Relaxed structures from a DFT study of Ni(CO)3 adsorbed on Si-terminated NiSi2(111) precovered with 15.6 Si per nm²

They can include metastable forms and reference structures, such as a clean host or a free molecule. Learned potentials proposed many of the starting structures, and made any amorphous part.

A slab (C3Ni37O3Si90), relaxed in rev-vdW-DF2 with the first 54 atoms held:
133
Lattice="11.5344 0 0 -5.7672 9.9891 0 0 0 30" pbc="T T F"
Si 0 2.22 6
Si 3.845 2.22 6
Si 7.69 2.22 6
Si -1.922 5.55 6
Si 1.922 5.55 6
Si 5.767 5.55 6
Si -3.845 8.879 6
Si 0 8.879 6
Si 3.845 8.879 6
Ni 1.922 1.11 6.785
Ni 5.767 1.11 6.785
Ni 9.612 1.11 6.785
Ni 0 4.44 6.785
Ni 3.845 4.44 6.785
Ni 7.69 4.44 6.785
Ni -1.922 7.769 6.785
Ni 1.922 7.769 6.785
Ni 5.767 7.769 6.785
Si 0 0 7.57
Si 3.845 0 7.57
Si 7.69 0 7.57
Si -1.922 3.33 7.57
Si 1.922 3.33 7.57
Si 5.767 3.33 7.57
Si -3.845 6.659 7.57
Si 0 6.659 7.57
Si 3.845 6.659 7.57
Si 1.922 1.11 9.139
Si 5.767 1.11 9.139
Si 9.612 1.11 9.139
Si 0 4.44 9.139
Si 3.845 4.44 9.139
Si 7.69 4.44 9.139
Si -1.922 7.769 9.139
Si 1.922 7.769 9.139
Si 5.767 7.769 9.139
Ni 0 0 9.924
Ni 3.845 0 9.924
Ni 7.69 0 9.924
Ni -1.922 3.33 9.924
Ni 1.922 3.33 9.924
Ni 5.767 3.33 9.924
Ni -3.845 6.659 9.924
Ni 0 6.659 9.924
Ni 3.845 6.659 9.924
Si 0 2.22 10.709
Si 3.845 2.22 10.709
Si 7.69 2.22 10.709
Si -1.922 5.55 10.709
Si 1.922 5.55 10.709
Si 5.767 5.55 10.709
Si -3.845 8.879 10.709
Si 0 8.879 10.709
Si 3.845 8.879 10.709
Si -1.899 3.316 12.276
Si 1.945 3.316 12.277
Si 5.79 3.317 12.275
Si -3.821 6.647 12.276
Si 0.024 6.645 12.283
Si 3.868 6.647 12.277
Si -5.744 9.975 12.279
Si -1.9 9.974 12.276
Si 1.946 9.975 12.276
Ni 0.022 2.205 13.068
Ni 3.866 2.205 13.064
Ni 7.714 2.206 13.064
Ni -1.902 5.535 13.068
Ni 1.95 5.534 13.07
Ni 5.79 5.539 13.065
Ni -3.823 8.867 13.068
Ni 0.023 8.868 13.068
Ni 3.868 8.867 13.068
Si 1.944 1.096 13.863
Si 5.79 1.098 13.86
Si 9.636 1.096 13.863
Si 0.024 4.426 13.859
Si 3.873 4.423 13.863
Si 7.711 4.425 13.86
Si -1.899 7.756 13.86
Si 1.946 7.755 13.859
Si 5.79 7.757 13.863
Si 0.039 2.197 15.421
Si 3.879 2.192 15.411
Si 7.734 2.194 15.411
Si -1.886 5.524 15.42
Si 1.97 5.522 15.423
Si 5.808 5.534 15.411
Si -3.806 8.857 15.422
Si 0.04 8.86 15.42
Si 3.884 8.857 15.421
Ni 1.966 1.083 16.225
Ni 5.813 1.088 16.228
Ni 9.661 1.082 16.225
Ni 0.048 4.415 16.216
Ni 3.906 4.404 16.233
Ni 7.731 4.41 16.229
Ni -1.874 7.741 16.216
Ni 1.968 7.739 16.216
Ni 5.812 7.745 16.225
Si 5.819 3.3 16.933
Si -1.879 3.306 16.965
Si 1.968 3.306 16.967
Si -3.803 6.633 16.966
Si 0.043 6.634 16.964
Si 3.887 6.632 16.967
Si -5.725 9.964 16.972
Si -1.879 9.965 16.965
Si 1.964 9.963 16.965
Si 1.868 1.137 18.644
Si 9.562 1.139 18.644
Si 5.716 1.19 18.646
Si 3.83 4.448 18.645
Si 7.594 4.443 18.647
Si -0.052 4.479 18.628
Si -1.962 7.792 18.626
Si 1.863 7.794 18.628
Si 5.717 7.803 18.644
Si 3.81 0.023 19.555
Si 7.629 0.026 19.556
Si 11.485 0.029 19.596
Si 1.877 3.368 19.559
Si 9.559 3.37 19.557
Si -0.047 6.686 19.602
Si 3.789 6.68 19.559
Si 7.652 6.678 19.556
Si 5.707 3.364 19.728
Ni 5.761 3.328 22
C 4.261 2.459 22.464
C 7.263 2.461 22.462
C 5.762 5.06 22.466
O 3.308 1.911 22.806
O 8.213 1.913 22.814
O 5.759 6.159 22.809

A slab (C3Ni37O3Si90), relaxed in rev-vdW-DF2 with the first 54 atoms held:
133
Lattice="11.5344 0 0 -5.7672 9.9891 0 0 0 30" pbc="T T F"
Si 0 2.22 6
Si 3.845 2.22 6
Si 7.69 2.22 6
Si -1.922 5.55 6
Si 1.922 5.55 6
Si 5.767 5.55 6
Si -3.845 8.879 6
Si 0 8.879 6
Si 3.845 8.879 6
Ni 1.922 1.11 6.785
Ni 5.767 1.11 6.785
Ni 9.612 1.11 6.785
Ni 0 4.44 6.785
Ni 3.845 4.44 6.785
Ni 7.69 4.44 6.785
Ni -1.922 7.769 6.785
Ni 1.922 7.769 6.785
Ni 5.767 7.769 6.785
Si 0 0 7.57
Si 3.845 0 7.57
Si 7.69 0 7.57
Si -1.922 3.33 7.57
Si 1.922 3.33 7.57
Si 5.767 3.33 7.57
Si -3.845 6.659 7.57
Si 0 6.659 7.57
Si 3.845 6.659 7.57
Si 1.922 1.11 9.139
Si 5.767 1.11 9.139
Si 9.612 1.11 9.139
Si 0 4.44 9.139
Si 3.845 4.44 9.139
Si 7.69 4.44 9.139
Si -1.922 7.769 9.139
Si 1.922 7.769 9.139
Si 5.767 7.769 9.139
Ni 0 0 9.924
Ni 3.845 0 9.924
Ni 7.69 0 9.924
Ni -1.922 3.33 9.924
Ni 1.922 3.33 9.924
Ni 5.767 3.33 9.924
Ni -3.845 6.659 9.924
Ni 0 6.659 9.924
Ni 3.845 6.659 9.924
Si 0 2.22 10.709
Si 3.845 2.22 10.709
Si 7.69 2.22 10.709
Si -1.922 5.55 10.709
Si 1.922 5.55 10.709
Si 5.767 5.55 10.709
Si -3.845 8.879 10.709
Si 0 8.879 10.709
Si 3.845 8.879 10.709
Si -1.899 3.316 12.278
Si 1.945 3.315 12.276
Si 5.79 3.316 12.277
Si -3.821 6.646 12.277
Si 0.023 6.646 12.277
Si 3.867 6.646 12.274
Si -5.743 9.976 12.276
Si -1.898 9.975 12.284
Si 1.945 9.976 12.277
Ni 0.023 2.207 13.066
Ni 3.868 2.209 13.07
Ni 7.713 2.207 13.066
Ni -1.9 5.536 13.066
Ni 1.944 5.535 13.065
Ni 5.791 5.536 13.065
Ni -3.824 8.865 13.07
Ni 0.028 8.863 13.072
Ni 3.868 8.868 13.065
Si 1.945 1.097 13.862
Si 5.791 1.096 13.861
Si 9.635 1.098 13.86
Si 0.022 4.426 13.86
Si 3.868 4.428 13.862
Si 7.714 4.425 13.859
Si -1.898 7.756 13.861
Si 1.95 7.753 13.865
Si 5.788 7.755 13.862
Si 0.04 2.197 15.418
Si 3.885 2.199 15.423
Si 7.728 2.196 15.418
Si -1.883 5.528 15.418
Si 1.957 5.522 15.411
Si 5.811 5.524 15.411
Si -3.807 8.855 15.423
Si 0.048 8.851 15.426
Si 3.886 8.863 15.411
Ni 1.97 1.082 16.222
Ni 5.814 1.08 16.22
Ni 9.658 1.086 16.219
Ni 0.043 4.412 16.22
Ni 3.89 4.418 16.232
Ni 7.739 4.411 16.218
Ni -1.873 7.744 16.22
Ni 1.985 7.733 16.237
Ni 5.809 7.74 16.232
Si 3.897 6.629 16.936
Si -1.88 3.305 16.965
Si 1.964 3.306 16.968
Si 5.811 3.304 16.965
Si -3.801 6.635 16.964
Si 0.046 6.634 16.968
Si -5.726 9.964 16.968
Si -1.879 9.964 16.971
Si 1.967 9.962 16.968
Si 1.879 1.135 18.636
Si 5.71 1.136 18.636
Si 9.563 1.148 18.634
Si -0.057 4.464 18.634
Si 3.793 4.517 18.646
Si 7.646 4.465 18.632
Si -1.973 7.807 18.636
Si 1.907 7.779 18.646
Si 5.675 7.776 18.645
Si 3.798 0.028 19.605
Si 7.644 0.025 19.559
Si 11.487 0.023 19.562
Si 1.879 3.36 19.563
Si 5.716 3.362 19.555
Si 9.564 3.358 19.598
Si -0.044 6.688 19.559
Si 7.637 6.688 19.554
Si 3.788 6.693 19.725
Ni 3.854 6.655 22.001
C 3.853 4.92 22.462
C 2.354 7.522 22.457
C 5.358 7.52 22.459
O 3.847 3.82 22.802
O 1.396 8.076 22.777
O 6.31 8.074 22.796

A slab (C3Ni37O3Si90), relaxed in rev-vdW-DF2 with the first 54 atoms held:
133
Lattice="11.5344 0 0 -5.7672 9.9891 0 0 0 30" pbc="T T F"
Si 0 2.22 6
Si 3.845 2.22 6
Si 7.69 2.22 6
Si -1.922 5.55 6
Si 1.922 5.55 6
Si 5.767 5.55 6
Si -3.845 8.879 6
Si 0 8.879 6
Si 3.845 8.879 6
Ni 1.922 1.11 6.785
Ni 5.767 1.11 6.785
Ni 9.612 1.11 6.785
Ni 0 4.44 6.785
Ni 3.845 4.44 6.785
Ni 7.69 4.44 6.785
Ni -1.922 7.769 6.785
Ni 1.922 7.769 6.785
Ni 5.767 7.769 6.785
Si 0 0 7.57
Si 3.845 0 7.57
Si 7.69 0 7.57
Si -1.922 3.33 7.57
Si 1.922 3.33 7.57
Si 5.767 3.33 7.57
Si -3.845 6.659 7.57
Si 0 6.659 7.57
Si 3.845 6.659 7.57
Si 1.922 1.11 9.139
Si 5.767 1.11 9.139
Si 9.612 1.11 9.139
Si 0 4.44 9.139
Si 3.845 4.44 9.139
Si 7.69 4.44 9.139
Si -1.922 7.769 9.139
Si 1.922 7.769 9.139
Si 5.767 7.769 9.139
Ni 0 0 9.924
Ni 3.845 0 9.924
Ni 7.69 0 9.924
Ni -1.922 3.33 9.924
Ni 1.922 3.33 9.924
Ni 5.767 3.33 9.924
Ni -3.845 6.659 9.924
Ni 0 6.659 9.924
Ni 3.845 6.659 9.924
Si 0 2.22 10.709
Si 3.845 2.22 10.709
Si 7.69 2.22 10.709
Si -1.922 5.55 10.709
Si 1.922 5.55 10.709
Si 5.767 5.55 10.709
Si -3.845 8.879 10.709
Si 0 8.879 10.709
Si 3.845 8.879 10.709
Si -1.899 3.317 12.276
Si 1.945 3.316 12.277
Si 5.79 3.317 12.274
Si -3.821 6.647 12.276
Si 0.024 6.646 12.284
Si 3.868 6.646 12.277
Si -5.744 9.976 12.278
Si -1.9 9.975 12.276
Si 1.945 9.975 12.277
Ni 0.022 2.206 13.066
Ni 3.866 2.206 13.065
Ni 7.713 2.206 13.064
Ni -1.902 5.535 13.07
Ni 1.95 5.534 13.072
Ni 5.79 5.538 13.065
Ni -3.822 8.866 13.066
Ni 0.022 8.868 13.07
Ni 3.868 8.866 13.066
Si 1.944 1.096 13.86
Si 5.79 1.099 13.862
Si 9.637 1.096 13.859
Si 0.024 4.426 13.861
Si 3.873 4.423 13.865
Si 7.711 4.426 13.862
Si -1.9 7.756 13.862
Si 1.946 7.756 13.861
Si 5.79 7.757 13.86
Si 0.039 2.198 15.418
Si 3.879 2.192 15.411
Si 7.734 2.195 15.411
Si -1.885 5.525 15.423
Si 1.97 5.522 15.426
Si 5.808 5.533 15.411
Si -3.805 8.856 15.418
Si 0.039 8.859 15.423
Si 3.883 8.855 15.418
Ni 1.965 1.083 16.219
Ni 5.813 1.089 16.232
Ni 9.661 1.081 16.218
Ni 0.049 4.414 16.22
Ni 3.907 4.404 16.237
Ni 7.731 4.411 16.232
Ni -1.875 7.742 16.221
Ni 1.968 7.74 16.22
Ni 5.813 7.746 16.219
Si 5.819 3.3 16.937
Si -1.879 3.305 16.964
Si 1.968 3.305 16.968
Si -3.804 6.635 16.969
Si 0.043 6.635 16.971
Si 3.889 6.633 16.967
Si -5.725 9.964 16.965
Si -1.881 9.966 16.968
Si 1.965 9.964 16.965
Si 1.865 1.135 18.634
Si 9.568 1.135 18.632
Si 5.716 1.188 18.646
Si 3.83 4.448 18.646
Si 7.597 4.447 18.646
Si -0.049 4.477 18.636
Si -1.966 7.794 18.636
Si 1.865 7.797 18.636
Si 5.72 7.808 18.634
Si 3.802 0.03 19.56
Si 7.638 0.033 19.558
Si 11.487 0.028 19.599
Si 1.879 3.358 19.561
Si 9.56 3.358 19.552
Si -0.047 6.687 19.605
Si 3.799 6.685 19.556
Si 7.643 6.682 19.565
Si 5.711 3.363 19.727
Ni 5.776 3.326 22.003
C 5.748 1.591 22.463
C 4.287 4.215 22.456
C 7.29 4.172 22.465
O 5.723 0.492 22.802
O 8.247 4.713 22.806
O 3.338 4.782 22.776
